At the DFT-r2SCAN level, an O atom (bonded to 1 In and 3 Ga; 3.21 Å from the defect) at an O vacancy (charge 0; the missing O was bonded to 1 In, 2 Ga and 1 Zn; nearest metals In at 1.6 Å, Ga at 1.7 Å, Ga at 2.3 Å, Zn at 2.8 Å and Ga at 3.4 Å) in amorphous 2:3:1 indium-gallium-zinc oxide (remark: such values missed their lab check; a learned potential made the glass) shows a nuclear quadrupole coupling constant C_Q of ¹⁷O of 2.52 MHz and an EFG asymmetry parameter η of 0.53. According to LAK on r2SCAN geometries, an O atom (bonded to 3 Ga; 2.47 Å from the defect) at interstitial H (charge -1; as H on metal; nearest metals Ga at 1.7 Å, Zn at 1.9 Å, Ga at 2.5 Å, Ga at 2.6 Å and Ga at 3.2 Å) in amorphous In-Ga-Zn oxide (In:Ga:Zn = 1:4:1) (remark: such values missed their lab check; a learned potential made the glass; usually not the lowest form at this charge) has a nuclear quadrupole coupling constant C_Q of ¹⁷O of -4.65 MHz. According to r2SCAN with semicore states, an O atom (bonded to 3 In and 1 Ga at 1.92 to 2.24 Å) in amorphous 3:2:1 indium-gallium-zinc oxide (melt-quench model no. 5, without defects) (remark: such values missed their lab check; a learned potential made the glass) has a nuclear quadrupole coupling constant C_Q of ¹⁷O of -1.50 MHz. According to LAK on r2SCAN geometries, an O atom (bonded to 2 In and 2 Ga at 1.93 to 2.27 Å) in amorphous indium gallium oxide with an atomic In:Ga ratio of 3:1 (melt-quench model no. 8, without defects) (remark: such values missed their lab check; a learned potential made the glass) has a nuclear quadrupole coupling constant C_Q of ¹⁷O of 0.99 MHz. According to LAK on r2SCAN geometries, an O atom (bonded to 2 Ga and 1 Zn; 2.90 Å from the defect) at interstitial H (charge -1; as H on metal; nearest metals Ga at 1.5 Å, Zn at 2.2 Å, Ga at 2.7 Å, Ga at 3.2 Å and Zn at 3.7 Å) in amorphous gallium zinc oxide with an atomic Ga:Zn ratio of 2:1 (remark: such values missed their lab check; a learned potential made the glass; usually not the lowest form at this charge) has a nuclear quadrupole coupling constant C_Q of ¹⁷O of 4.47 MHz. At the LAK on r2SCAN geometries level, an O atom (bonded to 3 In; 2.64 Å from the defect) at an O vacancy (charge +2; the missing O was bonded to 2 In and 1 Ga; nearest metals Ga at 2.0 Å, In at 2.0 Å, In at 2.5 Å, In at 3.4 Å and In at 3.4 Å) in amorphous indium gallium oxide with an atomic In:Ga ratio of 2:1 (remark: such values missed their lab check; a learned potential made the glass) shows a nuclear quadrupole coupling constant C_Q of ¹⁷O of 4.12 MHz. According to LAK on r2SCAN geometries, an O atom (bonded to 2 In and 1 Ga at 1.82 to 2.19 Å) in amorphous indium gallium oxide with an atomic In:Ga ratio of 1:5 (melt-quench model no. 5, without defects) (remark: such values missed their lab check; a learned potential made the glass) has a nuclear quadrupole coupling constant C_Q of ¹⁷O of 4.48 MHz. According to DFT-r2SCAN, an O atom (neighbours Ga at 1.84 Å (which has 4 O), Ga at 1.95 Å (4 O), Ga at 2.09 Å (4 O); 1.99 Å from the defect) at an O vacancy (charge +2; the missing O was bonded to 3 Ga; nearest metals Ga at 1.7 Å, Ga at 2.4 Å, Ga at 2.7 Å, Ga at 2.9 Å and Ga at 3.2 Å) in amorphous gallium zinc oxide with an atomic Ga:Zn ratio of 5:1 (remark: such values missed their lab check; a learned potential made the glass) has a nuclear quadrupole coupling constant C_Q of ¹⁷O of 6.47 MHz and an EFG asymmetry parameter η of 0.58. According to HSE06 on r2SCAN geometries, an O atom (bonded to 1 Ga and 3 Zn; 3.40 Å from the defect) at an O vacancy holding one H (charge -1; as H on metal; the missing O was bonded to 1 Ga and 2 Zn; nearest metals Ga at 1.8 Å, Zn at 1.9 Å, Zn at 2.5 Å, Ga at 2.9 Å and Zn at 3.4 Å) in amorphous 1:3:6 indium-gallium-zinc oxide (remark: such values missed their lab check; a learned potential made the glass; it may ionize in a larger cell; metals trap two of the electrons, and in HSE06 such forms are almost never as stable as charge +1) has a nuclear quadrupole coupling constant C_Q of ¹⁷O of 5.78 MHz. According to LAK on r2SCAN geometries, an O atom (bonded to 1 Ga and 3 Zn; 2.99 Å from the defect) at interstitial H (charge -1; as a hydroxyl; nearest metals Zn at 2.4 Å, Zn at 2.6 Å, Zn at 2.7 Å, Zn at 2.7 Å and Zn at 2.7 Å) in amorphous gallium zinc oxide with an atomic Ga:Zn ratio of 1:5 (remark: such values missed their lab check; a learned potential made the glass; metals trap two of the electrons, and in HSE06 such forms are almost never as stable as charge +1; includes a lasting rearrangement of the glass) has a nuclear quadrupole coupling constant C_Q of ¹⁷O of -3.30 MHz. At the DFT-r2SCAN level, an O atom (bonded to 3 Ga; 3.50 Å from the defect) at an O vacancy with one H 2.6 Å away (charge -1; as H on metal; the missing O was bonded to 4 Ga; the metals nearest to the vacant site are Ga at 1.5 Å, Ga at 1.8 Å, Ga at 2.3 Å, Ga at 2.3 Å and Ga at 3.3 Å) in Ga$_2$O$_3$ in the amorphous state (remark: such values missed their lab check; a learned potential made the glass; metals trap two of the electrons) shows a nuclear quadrupole coupling constant C_Q of ¹⁷O of 7.14 MHz and an EFG asymmetry parameter η of 0.38.